DFT results

## tetragonal CuIn$_2$PS$_2$ in I$\bar{4}$m2, tetragonal
DFT-HSE06 results
computed min. direct gap: 1.01 eV
computed SOC-corrected band gap: 1.01 eV

## Y2GeO5 in C2/c, (100) surface
band alignment (HSE06, as a correction to r2SCAN) results
remark: about 0.7 eV more on a face of like energy
hole barrier height Φ$_h$ from InP (HSE06): 1.53 eV
minimum carrier injection barrier from InP at the lowest-energy surface in HSE06: 1.53 eV

## triclinic Gd$_8$GaAl$_7$O$_{24}$ in P$\bar{1}$, triclinic, (021) slab
DFT-r2SCAN results
γ$_{surf}$: 1.55 J m-2

## triclinic Ag$_{24}$Mg$_7$VF$_{48}$ in P$\bar{1}$, triclinic
DFT-r2SCAN results
maximum local magnetic moment: 0.79 μ_B
μ$_{0M}$: 0.08 T

## wurtzite-stannite Cu$_2$CdSiSe$_4$
DFT-PBEsol results
shear modulus of elasticity: 25 GPa
Young's modulus (Y): 68 GPa

## CuSbS in Pnma
DFT-r2SCAN results
theoretical density: 5.36 g/cm³
ΔE vs. competing phases: 39 meV atom⁻¹
E$_{coh}$ per atom: 3.33 eV per atom
density of states at the Fermi level: 0.01 per eV per atom

## Aurivillius-phase SrBi2Ta2O9 in Cmc21
HSE06 with spin-orbit coupling where it matters, over all directions results
electron band mass: 0.56 m0

## La2Al17 in R-3m
DFT-r2SCAN results
volume: 18.4 Å^3/atom

## monoclinic Cu$_2$GeO$_3$ in Cc, monoclinic
DD-r2SCANH with spin-orbit coupling results
difference between the lowest direct and fundamental band gaps (E$_{dir}$ − E$_g$) in DD-r2SCANH: 0.14 eV

## monoclinic Zr$_8$N$_7$ in C2/m, monoclinic
r2SCAN+rVV10 results
theoretical density: 7.15 g/cm³
ΔE vs. competing phases: 1 meV atom⁻¹
E$_{coh}$ per atom: 7.34 eV per atom
density of states at the Fermi level: 0.30 per eV per atom

## monoclinic BaBi$_2$O$_4$ in C2/m, monoclinic
DFT-r2SCAN results
theoretical density: 6.82 g/cm³
ΔE vs. competing phases: -29 meV atom⁻¹
E$_{coh}$ per atom: 4.40 eV per atom

## tetragonal pentaniobium trisilicide (Nb$_5$Si$_3$) in I4/mcm, tetragonal, (103) slab
DFT-PBEsol results
γ$_{surf}$: 2.82 J m-2

## cubic NiCdBi in F$\bar{4}$3m, cubic, (100) slab, spin polarisation off
RPBE results
WF: 3.99 eV

## GaZr4N3 in P63/mmc
DFT-r2SCAN results
theoretical density: 7.03 g/cm³
ΔE vs. competing phases: 33 meV atom⁻¹
E$_{coh}$ per atom: 6.60 eV per atom
density of states at the Fermi level: 0.24 per eV per atom

## α-Hg in R-3m, (12-32) surface
r2SCAN+rVV10 results
γ$_{surf}$: 0.51 J m-2

## monoclinic Hf$_2$Sb$_2$H in C2/m, monoclinic
DFT-r2SCAN results
shear modulus of elasticity: 67 GPa
Young's modulus (Y): 166 GPa